{"compound": "MnTe₂Zn", "space_group": "No. 47", "method": "PBEsol", "D(E) averaged from about 0.4 eV below to about 0.4 eV above E_F [states/eV per atom]": 0.305, "largest local magnetic moment (spin contribution) [μ_B]": 3.927}
{"compound": "Mo₃NbS₈", "space_group": "No. 44", "system": "(010) in-plane biaxial strain of +0.8%", "method": "GFN1-xTB (tight binding)", "D(E) averaged from about 0.4 eV below to about 0.4 eV above E_F [states/eV per atom]": 0.316, "strain energy [meV per atom]": 1.356, "mean biaxial stress (tension positive) [GPa]": 1.366}
{"compound": "AgAl₂Co₈Nb", "space_group": "No. 156", "method": "r2SCAN", "D(E) averaged from about 0.4 eV below to about 0.4 eV above E_F [states/eV per atom]": 0.860, "spin polarization ratio near the Fermi energy [%]": -49.62, "largest local magnetic moment (spin contribution) [μ_B]": 1.832}
{"compound": "HfNb₂O₈V", "space_group": "No. 65", "system": "uniaxial [001] strain of -0.8%", "method": "PBEsol", "remark": "doubtful: the average over energy may be far from the value at the Fermi level itself, and can even change the other way", "D(E) averaged from about 0.4 eV below to about 0.4 eV above E_F [states/eV per atom]": 0.402}
{"compound": "NiPtSi₂Ti₂", "space_group": "No. 31", "system": "+1.5% biaxial (010) strain at constant perpendicular cell length", "method": "BLYP", "D(E) averaged from about 0.4 eV below to about 0.4 eV above E_F [states/eV per atom]": 0.606, "strain energy [meV per atom]": 7.704, "mean biaxial stress (tension positive) [GPa]": 5.274}
{"compound": "WSiC2", "space_group": "P3m1", "system": "P3m1 order with 25% unlike pairs", "method": "r2SCAN", "D(E) averaged from about 0.4 eV below to about 0.4 eV above E_F [states/eV per atom]": 0.341, "configurational energy (P63mc ordering taken as zero) [meV per atom]": -104.8}
{"compound": "C14 Laves phase NbFe2", "space_group": "P63/mmc", "method": "RPBE", "D(E) averaged from about 0.4 eV below to about 0.4 eV above E_F [states/eV per atom]": 1.308, "spin polarization ratio near the Fermi energy [%]": -5.28, "largest local magnetic moment (spin contribution) [μ_B]": 1.574}
{"compound": "ordered Sn₀.₅Ge₃.₅Pb₃", "space_group": "No. 5", "method": "vdW-DF-C09", "D(E) averaged from about 0.4 eV below to about 0.4 eV above E_F [states/eV per atom]": 0.152}